Calculated properties

Task: estimate the r2SCAN with HSE06 band edges result for the interface between Pt2Ge and GaAs(001) (remark: this method failed a lab check: a barrier's change between two contacts on one III–V crystal; this method failed a lab check: a barrier's change between two nitrides or other such compounds on Si or Ge).
Answer: n-type Schottky barrier 0.821 eV and p-type Schottky barrier 0.405 eV

Q: What does r2SCAN+rVV10 with HSE06 band edges give for HoTe(100) deposited on rhombohedral CuAlO2(11-20) (remark: this method failed a lab check: a barrier's change between two metals on one substrate; 4f levels left out)?
A: The n-type Schottky barrier is 0.899 eV and the p-type Schottky barrier is 2.60 eV.

Q: What does r2SCAN+rVV10 with HSE06 band edges give for Nb(100) deposited on Ag2ZnSnS4(001) (remark: this method failed a lab check: a barrier's change between two metals on one substrate)?
A: The n-type Schottky barrier is 0.540 eV and the p-type Schottky barrier is 0.785 eV.

Q: What does r2SCAN+rVV10 with HSE06 band edges give for MnIr(110) deposited on BeTe(110) (remark: this method failed a lab check: a barrier's change between two metals on one substrate)?
A: The n-type Schottky barrier is 1.37 eV and the p-type Schottky barrier is 1.01 eV.

Task: estimate the r2SCAN+rVV10 with HSE06 band edges result for Ba2Nb5O9(001) deposited on BeTe(100), fit 2 (remark: this method failed a lab check: a barrier's change between two metals on one substrate).
Answer: n-type Schottky barrier 0.871 eV and p-type Schottky barrier 1.51 eV

Q: What does r2SCAN with HSE06 band edges give for the interface between Rh2Ge and SiGe(001)?
A: The n-type Schottky barrier is 0.940 eV and the p-type Schottky barrier is 0.0946 eV.

Experiment gives Al on Al2O3 a Schottky barrier for electrons of 1.92 eV (film, interface of oxide with deposited Al counterelectrode, internal photoemission).
Task: estimate the r2SCAN+rVV10 with HSE06 band edges result for Fm-3m Al(111) on R-3c Al2O3(11-23), fit 2 (remark: this method failed a lab check: a barrier's change between two metals on one substrate).
Answer: n-type Schottky barrier 3.20 eV and p-type Schottky barrier 5.00 eV

Q: What does r2SCAN+rVV10 with HSE06 band edges give for Zr5Si3(10-10) deposited on LaOCl(001) (remark: this method failed a lab check: a barrier's change between two metals on one substrate)?
A: The n-type Schottky barrier is 0.844 eV and the p-type Schottky barrier is 4.76 eV.

Task: estimate the r2SCAN+rVV10 with HSE06 band edges result for the IrO2(110)/GaTe monolayer contact (remark: this method failed a lab check: a barrier's change between two contacts, against spectra).
Answer: n-type Schottky barrier 1.25 eV and p-type Schottky barrier 0.869 eV

Q: What does r2SCAN+rVV10 with HSE06 band edges give for I4/mcm W2B(001) on Pnma Sr2Sn(001) (remark: this method failed a lab check: a barrier's change between two metals on one substrate)?
A: The n-type Schottky barrier is 0.222 eV and the p-type Schottky barrier is 0.306 eV.

Task: estimate the r2SCAN+rVV10 with HSE06 band edges result for monoclinic MoO2(100) deposited on Mg2Si(110) (remark: this method failed a lab check: a barrier's change between two metals on one substrate).
Answer: n-type Schottky barrier 0.0852 eV and p-type Schottky barrier 0.452 eV

Task: estimate the r2SCAN+rVV10 with HSE06 band edges result for HoAs(100) deposited on MgO(100) (remark: this method failed a lab check: a barrier's change between two metals on one substrate; 4f levels left out).
Answer: n-type Schottky barrier 2.86 eV and p-type Schottky barrier 3.84 eV

Task: estimate the r2SCAN+rVV10 with HSE06 band edges result for the In(001)/GeS monolayer contact (remark: this method failed a lab check: a barrier's change between two contacts, against spectra).
Answer: n-type Schottky barrier 0.753 eV and p-type Schottky barrier 1.65 eV

When Pb on CdTe is measured, the Schottky barrier for electrons is 0.68 eV (300 K, n-type; average where reported values spread).
Task: estimate the r2SCAN with HSE06 band edges result for the interface between Pb and CdTe(001) (remark: this method failed a lab check: a barrier's change between two contacts on one III–V crystal; this method failed a lab check: a barrier's change between two nitrides or other such compounds on Si or Ge).
Answer: n-type Schottky barrier 0.285 eV and p-type Schottky barrier 0.958 eV

Q: What does r2SCAN with HSE06 band edges give for HfB2 on InAlP2(001) (remark: this method failed a lab check: a barrier's change between two contacts on one III–V crystal; this method failed a lab check: a barrier's change between two nitrides or other such compounds on Si or Ge)?
A: The n-type Schottky barrier is 0.792 eV and the p-type Schottky barrier is 1.44 eV.

In experiments on Cd on Si, the Schottky barrier for electrons is 0.78 eV (n-type Si, electrochemically deposited polycrystalline metal, I-V).
Task: estimate the r2SCAN with HSE06 band edges result for the interface between Cd and Si(110).
Answer: n-type Schottky barrier 0.695 eV and p-type Schottky barrier 0.424 eV